Calculated properties

compound  system  functional  remark  result
a Si dangling bond (backed by one Ge, one O and one Si) with added OH near the interface of HfO2/SiO2 on Si0.5Ge0.5(001) strained to Si  0.4 Å into the Si0.5Ge0.5 from interface 4, the lower (001) face of Si0.5Ge0.5 against SiO2  r2SCAN meta-GGA  one site in one model; this method missed its lab check  equilibrium O-H bond length, charge state 0 0.966 Å; harmonic O–H stretching wavenumber in charge state 0 3712 cm^-1; anharmonic O-H stretch LVM frequency, charge state 0 3509 cm^-1; harmonic O–deuterium stretch wavenumber, q = 0 2702 cm^-1; O-D local vibrational mode (LVM) frequency with anharmonic correction, charge state 0 2595 cm^-1
an O vacancy with added 2 H near the interface of amorphous HfO2 on amorphous InGa3Zn2O8  0.7 Å into the amorphous InGa3Zn2O8 from interface 1  r2SCAN meta-GGA  one site in one model; the passivant doesn't stay bonded at the defect; this method missed its lab check  equilibrium O-H bond length, charge state +4 0.991 Å; harmonic O–H stretching wavenumber in charge state +4 3193 cm^-1; anharmonic O-H stretch LVM frequency, charge state +4 2832 cm^-1; harmonic O–deuterium stretch wavenumber, q = +4 2325 cm^-1; O-D local vibrational mode (LVM) frequency with anharmonic correction, charge state +4 2137 cm^-1
oxygen-vacancy–hydrogen complex near the interface of Al$_{2}$O$_{3}$-capped cation-terminated In$_{0.5}$Ga$_{0.5}$As(001)  0.1 Å beneath interface 1 in In$_{0.5}$Ga$_{0.5}$As, upper cation-terminated (001) In$_{0.5}$Ga$_{0.5}$As–Al$_{2}$O$_{3}$ interface  r2SCAN meta-GGA  one site in one model; the passivant doesn't stay bonded at the defect; this method missed its lab check  equilibrium O-H bond length, charge state +1 0.971 Å; harmonic O–H stretching wavenumber in charge state +1 3645 cm^-1; anharmonic O-H stretch LVM frequency, charge state +1 3441 cm^-1; harmonic O–deuterium stretch wavenumber, q = +1 2654 cm^-1; O-D local vibrational mode (LVM) frequency with anharmonic correction, charge state +1 2546 cm^-1